Calculated properties

crystal  space group  system  theory  remark  result
Ba2YFe3O8  P4/mmm  (101) surface, ending in half a plane of O over O and BaFe, from the bulk band edges  r2SCAN+U  -  electron affinity 2.5 eV
Ag4SiO4  P42/n  Ag vacancy  r2SCAN with HSE06 band edges  further charges may be stable  acceptor ionization energy (-1/0) 0.50 eV; charge-state transition level (-1/0) under the CBM 1.35 eV
HgAg2SiS4  I-42m  -  r2SCAN  -  heat of formation -0.4 eV per atom
schafarzikite-type NiSb2O4 (100) surface  -  terminated by SbO2 (out of Sb2O2) over Sb (out of Sb2O2) and O  r2SCAN+U  -  surface energy σ 0.5 J m-2
ordered Cd0.75Zn0.25Te  I-42m  lithium incorporated on the zinc sublattice, at the chemical potential limit most favorable to the defect  r2SCAN+rVV10 with HSE06 band edges  -  energy of defect formation with the Fermi level at the gap centre 0.11 eV
α-quartz SiO2  P3221  B on Si's site next to Ge on Si's site  HSE06  -  pair binding energy (positive if bound) for neutral defects 0.10 eV
Rb4Th2(P2Se6)3  P-1  Br on Se's site, site 2i at 0.27 0.03 0.98  HSE06  -  charge-state transition level (-1/+1) referenced to the VBM 1.19 eV; charge-state transition level (-1/+1) under the CBM 1.14 eV
cubic hafnium pyrovanadate  Pa-3  chlorine incorporated on the oxygen sublattice, Wyckoff 24d, x = 0.06, y = 0.7, z = 0.41, optimal growth conditions for forming this defect  r2SCAN with HSE06 band edges  further charges may be stable  formation energy E_f of the defect with charge +1 for a Fermi level at the top of the valence band -1.86 eV; formation energy E_f of the defect with charge 0 for a Fermi level at the top of the valence band 1.33 eV; formation energy E_f of the defect with charge -1 for a Fermi level at the top of the valence band 6.41 eV
PtTa2Se7 (100) surface  C2/m  terminated by Se over Se and Se  r2SCAN+rVV10  -  Δz of surface Se (positive away from the slab center) -0.02 angstrom
hafnon (hafnium silicate)  -  pair made of a silicon-site vacancy and titanium incorporated on the hafnium sublattice  r2SCAN  Ti_Hf–v_Si(-4) may not be converged; the host may rearrange around Ti_Hf–v_Si(-5); Ti_Hf–v_Si(-5) may not be converged; Ti_Hf–v_Si can rearrange into a lower defect  charge-state transition level (-5/-4) referenced to the VBM 5.41 eV
LiTaO3 (lithium tantalate)  R3c  migration of the S(O)–V(O) pair, rhombohedral, charge state +2  r2SCAN  The lowest form's or the saddle's largest moves, in the smaller cell and then in HSE06, add up to over 0.8 Å, so HSE06's value is less sure  migration barrier in the (0 0 1) plane 1.71 eV; upper bound to the energy barrier for migration in three dimensions 1.85 eV
SrSnSiO5  C2/c  (130) surface, ending in 2 O over O, from the bulk band edges  r2SCAN  -  E_vac − E_VBM 7.1 eV
C10H8Cl4O6Pb  C2/c  nitrogen incorporated on the oxygen sublattice, 8f (0.12, 0.09, 0.71)  DD-RSH-CAM  -  charge-state transition level (0/+1) referenced to the VBM 1.46 eV; donor ionization energy (0/+1) 5.17 eV; acceptor ionization energy (-1/0) 3.22 eV; charge-state transition level (-1/0) under the CBM 3.41 eV
wolframite indium tantalate  -  holmium incorporated on the indium sublattice, at the chemical potential limit most favorable to the defect  r2SCAN with HSE06 band edges  -  energy of defect formation with the Fermi level at the gap centre 0.30 eV
calcite-type cobalt carbonate (10-14) surface  -  terminated by O over CoCO  r2SCAN+U  -  surface energy σ 0.6 J m-2
ordered Ba0.8Sr0.2O  I4/m  vanadium incorporated on the strontium sublattice  r2SCAN with HSE06 band edges  further charges may be stable  ZPL energy for electron capture by the +3 charge state 2.23 eV; reorganization energy for electron capture by the q = +3 defect 2.13 eV; average phonon energy for electron capture in charge state +3 33 meV; lower-bound Huang-Rhys factor for capture of an electron by the defect with charge +3 64.5; classical barrier for electron capture by multiphonon emission at a center of charge +3 0.00 eV
CoSrKH6  F-43m  hydrogen self-interstitial, chemical potentials set by the host's decomposition products  r2SCAN with HSE06 band edges  -  formation energy E_f of the defect with charge +1 for a Fermi level at the top of the valence band -1.47 eV; formation energy E_f of the defect with charge 0 for a Fermi level at the top of the valence band 1.65 eV; formation energy E_f of the defect with charge -1 for a Fermi level at the top of the valence band 5.21 eV
anatase (titanium dioxide)  -  interstitial chlorine  DD-RSH-CAM  -  zero-phonon transition energy for hole capture by the q = -1 defect 3.07 eV; lattice relaxation energy for hole capture by the -1 charge state 1.54 eV; average phonon energy for hole capture in charge state -1 55 meV; HR factor S, lower limit (h⁺ capture, charge state -1) 27.8; classical activation energy for non-radiative capture of a hole by the defect with charge -1 0.38 eV; peak emission energy E_em for hole capture at charge -1 (if radiative) 1.53 eV
AgLa3SiSe7  P63  selenium-on-silicon antisite defect, at the chemical potential limit most favorable to the defect  r2SCAN with HSE06 band edges  -  energy of defect formation with the Fermi level at the gap centre 1.58 eV
monoclinic HfO2  P21/c  La on Hf's site next to S on O's site  r2SCAN  La_Hf–S_O(+5) may not be converged; the host may rearrange around La_Hf–S_O(+5); the host may rearrange around S_O(+6); S_O(+6) may not be converged; a level of La_Hf–S_O may be missing  pair binding energy (positive if bound) for La(Hf)′ + S(O)•••••• → (La(Hf)-S(O))••••• 1.81 eV
stannite copper zinc silicon sulfide  -  aluminum incorporated on the silicon sublattice, at the chemical potential limit most favorable to the defect  r2SCAN with HSE06 band edges  -  energy of defect formation with the Fermi level at the gap centre -0.08 eV
Sc4SiS2 (001) surface  Cmcm  terminated by a half layer of ScSi over Sc  r2SCAN  -  isotropic surface stress f (tensile positive) 0.6 N/m
Tl4Ta2S11  P-1  (110) surface, ending in TlS3 over Tl, from the bulk band edges  HSE06  -  electron affinity 3.2 eV
BiSb3Te6  Cm  tellurium-on-bismuth antisite defect, at the chemical potential limit most favorable to the defect  r2SCAN+rVV10 with HSE06 band edges  -  formation energy E_f of the defect with charge +1 for a Fermi level at the top of the valence band 0.36 eV; formation energy E_f of the defect with charge 0 for a Fermi level at the top of the valence band 0.78 eV; formation energy E_f of the defect with charge -1 for a Fermi level at the top of the valence band 1.38 eV; formation energy E_f of the defect with charge -2 for a Fermi level at the top of the valence band 2.04 eV; formation energy E_f of the defect with charge -3 for a Fermi level at the top of the valence band 2.69 eV
Ba2MgB6O12  R-3  neutral Ba vacancy, Ba-rich  r2SCAN  -  energy of formation with atoms fixed at their unrelaxed positions 12.15 eV; net magnetic moment change Δμ 2 μB
4H-silicon carbide  -  pair made of magnesium incorporated on the silicon sublattice and arsenic incorporated on the silicon sublattice  HSE06  -  pair binding energy (positive if bound) for p-type limit, E_F = E_v -0.16 eV; pair binding energy (positive if bound) for E_F = E_v + E_g/2 0.88 eV; pair binding energy (positive if bound) for n-type limit, E_F = E_c 0.88 eV; pair binding energy (positive if bound) for neutral defects 2.96 eV
Ba2Sn0.222Zr0.778O4  I4/mmm  random alloy  HSE06  -  gap from the valence-band maximum to the Γ-point conduction-band edge 4.96 eV
AgBiF4  P4/mmm  Bi on Ag's site, in the growth that favours it most  r2SCAN with HSE06 band edges  further charges may be stable  formation energy E_f of the defect with charge +2 for a Fermi level at the top of the valence band -2.02 eV
calcite-type iron borate (01-12) surface  R-3c  terminated by a half layer of BO over O, from the bulk band edges  HSE06  -  electron affinity 5.4 eV
monoclinic zinc metasilicate pyroxene  -  silicon self-interstitial  DD-RSH-CAM  further charges may be stable  charge-state transition level (+2/+4) referenced to the VBM 4.79 eV; charge-state transition level (+2/+4) under the CBM 3.04 eV; charge-state transition level (0/+2) referenced to the VBM 5.88 eV; charge-state transition level (0/+2) under the CBM 1.95 eV
Y8C3N (0001) surface  R-3m  terminated by 4 Y over C3N  r2SCAN+rVV10  -  electron work function 3.8 eV
alpha-Si3N4  P31c  interstitial O  DD-RSH-CAM  -  charge-state transition level (0/+1) referenced to the VBM 1.74 eV; donor ionization energy (0/+1) 5.55 eV; charge-state transition level (-2/0) referenced to the VBM 3.37 eV; charge-state transition level (-2/0) under the CBM 3.92 eV